Computed values

rev-vdW-DF2 predicts that (C2H6SBr)2(TeBr6) (P-1) has an energy of formation of -0.19 eV per atom.
r²SCAN+rVV10 predicts that AuRbF4 (I4/mcm) has an energy of formation of -1.96 eV per atom.
r²SCAN+D4 predicts that Hg2OBr (C2/c) has an energy of formation of -0.46 eV per atom.
vdW-DF3-opt2 gives post-perovskite PtCaO3 an energy of formation of -1.80 eV per atom.